Task: estimate the r2SCAN+rVV10 result for P42/nmc Zn3P2(001) on Fm-3m CaS(100).
Answer: work of separation 0.636 J/m², shortest distance across 2.38 Å and interface dipole 2.18 eV

Q: What does r2SCAN+rVV10 give for a film of Ti3O(0001) [P-31c] on Al(111) [Fm-3m]?
A: The work of separation is 3.62 J/m², the shortest distance across is 2.60 Å and the contact potential is 0.622 eV.

Q: What does r2SCAN+rVV10 give for Pnma NdRhO3(001) on F-43m CdTe(110)?
A: The work of separation is 0.806 J/m², the shortest distance across is 2.16 Å and the interface dipole is -0.291 eV.

Task: estimate the r2SCAN+rVV10 with HSE06 band edges result for Si(100) [Fd-3m] covered by LaScO3(100) [Pnma], fit 3.
Answer: valence offset (film less substrate) -3.52 eV and conduction offset (film less substrate) 1.20 eV
Experimentally, the interface of Si with LaScO3 has a valence band offset of 2.5 eV (in size, film, internal photoemission). Experimentally, the interface of Si with LaScO3 (amorphous) has a conduction band offset of 2 eV (LaScO3's edge is the higher, film, internal photoemission and photoconductivity).